Computed values

Within r2SCAN meta-GGA, a neutral Se vacancy (site 3 of 8) in Cd5Zn3Se8 in P3m1 (48-atom cell, from the pure elements) is found to have an E_f of 3.29 eV.
A neutral Hf-on-Rh antisite in Hf2Rh in Fd-3m (24-atom cell, Rh-rich) was studied in DFT (PBEsol), where its E_f equals 2.73 eV.
Within HSE06 hybrid DFT, neutral Ir_i in Sr2IrPt3Al4 in P-4m2, #115 (30-site supercell, all Δμ = 0 relative to the elemental phases) (remark: doubtful: it includes the strain energy of another functional's geometry) is found to have an E_f of 1.74 eV.
Within vdW-DF2, a neutral S vacancy (site 4 of 6) in Sn2S3Te in P3m1 (48-atom cell, from the pure elements) (remark: doubtful: it includes the strain energy of another functional's geometry) is found to have an E_f of 1.05 eV.
A neutral C interstitial in ScRh4Ga3 in Pmmm (32-atom cell, from the pure elements) was studied in PET-MAD-S 1.6 (machine-learned potential), where its E_f equals 3.10 eV.
Neutral V_Ge in CaAu2GaGe in P4/nmm, #129 (30-site supercell, all Δμ = 0 relative to the elemental phases) was studied in HSE06 hybrid DFT (remark: doubtful: it includes the strain energy of another functional's geometry), where its E_f equals 1.01 eV.
Within HSE06 hybrid DFT, neutral V_Sb in a sheet of MnSbTe (36-site supercell, all Δμ = 0 relative to the elemental phases) (remark: doubtful: it includes the strain energy of another functional's geometry) is found to have an E_f of 0.12 eV.
Within r2SCAN meta-GGA, neutral V_Co (site 3 of 3) in ordered Ta0.5Nb0.5Co2 in P-6m2, #187 (36-site supercell, all Δμ = 0 relative to the elemental phases) is found to have an E_f of 2.19 eV.
Neutral V_Ni in Pt3NiAl4 in P4/mmm, #123 (32-site supercell, all Δμ = 0 relative to the elemental phases) was studied in r2SCAN meta-GGA, where its E_f equals 0.91 eV.
Within r2SCAN meta-GGA, neutral Pd_Co in La2CoPdC in P4/mmm, #123 (30-site supercell, all Δμ = 0 relative to the elemental phases) is found to have an E_f of -0.37 eV.
Neutral V_Sr in Ba8Sr2Ca in P-1, #2 (33-site supercell, all Δμ = 0 relative to the elemental phases) was studied in r2SCAN+SOC (remark: doubtful: it includes the strain energy of another functional's geometry), where its E_f equals 1.10 eV.
Neutral V_Rh in Mg3RhPt2 in P-3m1, #164 (48-site supercell, all Δμ = 0 relative to the elemental phases) was studied in PET-OMAD-S (machine-learned potential), where its E_f equals 0.69 eV.
Within MACE-MPA-0+D3(BJ) (machine-learned potential), neutral V_Ga (next to 1 N) in Ga5N2PAs2 in Cm, #8 (30-site supercell, all Δμ = 0 relative to the elemental phases) is found to have an E_f of 1.92 eV.
Within N12, neutral H_i in MgHfNi4 in F-43m, #216 (24-site supercell, all Δμ = 0 relative to the elemental phases) (remark: doubtful: it includes the strain energy of another functional's geometry) is found to have an E_f of 0.38 eV.
Within PET-OMat-S (machine-learned potential), neutral V_N (next to 4 Hf and 2 Ti) in ordered Hf0.75Ti0.25N in Cmmm, #65 (32-site supercell, all Δμ = 0 relative to the elemental phases) is found to have an E_f of 3.17 eV.
Within r2SCAN+D3(BJ)-ATM, neutral P_As (site 2 of 6) in ordered GaP0.25As0.75 in P3m1, #156 (48-site supercell, all Δμ = 0 relative to the elemental phases) (remark: doubtful: it includes the strain energy of another functional's geometry) is found to have an E_f of -0.11 eV.
Within rVV10, a neutral Te vacancy (site 2 of 2) in Co2Te2ClBr in Pmm2 (24-atom cell, from the pure elements) is found to have an E_f of 1.77 eV.
Within MACE-MPA-0+D3(BJ) (machine-learned potential), neutral V_S (site 2 of 4) in Zn6S4SeTe in Cm, #8 (36-site supercell, all Δμ = 0 relative to the elemental phases) is found to have an E_f of 4.19 eV.
Neutral V_La in MgLaPtGe2 in I-4m2, #119 (25-site supercell, all Δμ = 0 relative to the elemental phases) was studied in AM05 (remark: doubtful: it includes the strain energy of another functional's geometry), where its E_f equals 4.67 eV.
Within MACE-MPA-0 (machine-learned potential), neutral V_W in WPt6Ni in P4/mmm, #123 (32-site supercell, all Δμ = 0 relative to the elemental phases) is found to have an E_f of 1.09 eV.
A neutral Au-on-In antisite in AuIn in P21/m (24-atom cell, Au-rich) was studied in DFT (PBEsol) (remark: doubtful: it relaxed to a cell whose proportions differ from the given one's by over 8%), where its E_f equals 0.37 eV.
Within TM, neutral Fr_i in Fr2WF6 in Fm-3m, #225 (36-site supercell, all Δμ = 0 relative to the elemental phases) (remark: doubtful: it includes the strain energy of another functional's geometry) is found to have an E_f of -0.04 eV.
Neutral Cr_i in AgTl2CrCl6 in C2/m, #12 (30-site supercell, all Δμ = 0 relative to the elemental phases) was studied in MACE-MPA-0 (machine-learned potential), where its E_f equals 0.72 eV.
Neutral V_Sc in Sc2MoAl3 in R-3m, #166 (24-site supercell, all Δμ = 0 relative to the elemental phases) was studied in HSE06 hybrid DFT (remark: doubtful: it includes the strain energy of another functional's geometry), where its E_f equals 3.35 eV.
Neutral V_Cu (site 3 of 3) in Ni4Cu3Al in Pmm2, #25 (32-site supercell, all Δμ = 0 relative to the elemental phases) was studied in mBEEF (remark: doubtful: it includes the strain energy of another functional's geometry), where its E_f equals 1.35 eV.
Neutral Pt_i in La3Pt4Ge4 in Immm, #71 (33-site supercell, all Δμ = 0 relative to the elemental phases) was studied in optPBE-vdW (remark: doubtful: it includes the strain energy of another functional's geometry), where its E_f equals 0.13 eV.
Neutral V_Zn in YZr2Zn in P4mm, #99 (32-site supercell, all Δμ = 0 relative to the elemental phases) was studied in SevenNet-l3i5 (machine-learned potential), where its E_f equals 1.09 eV.
Within BLYP, neutral As_In (site 2 of 2) in ordered In0.5Al0.5P0.25As0.75 in P3m1, #156 (32-site supercell, all Δμ = 0 relative to the elemental phases) (remark: doubtful: it includes the strain energy of another functional's geometry) is found to have an E_f of 1.36 eV.
Neutral V_Bi in Mg3Rh3Bi in R-3m, #166 (28-site supercell, all Δμ = 0 relative to the elemental phases) was studied in PET-MAD-S 1.6 (machine-learned potential), where its E_f equals 2.78 eV.
Within DFT (PBEsol), neutral Te_i in ordered ZnSe0.25Te0.75 in P-43m, #215 (32-site supercell, all Δμ = 0 relative to the elemental phases) is found to have an E_f of 2.21 eV.
Within r2SCAN+rVV10, neutral Te_Sn (site 3 of 3) in ZrSn3S7Te in P3m1, #156 (36-site supercell, all Δμ = 0 relative to the elemental phases) (remark: doubtful: it includes the strain energy of another functional's geometry) is found to have an E_f of 1.89 eV.
Neutral B_i in Sb3Te2S in P-3m1, #164 (48-site supercell, all Δμ = 0 relative to the elemental phases) was studied in r2SCAN+D4 (remark: doubtful), where its E_f equals 2.53 eV.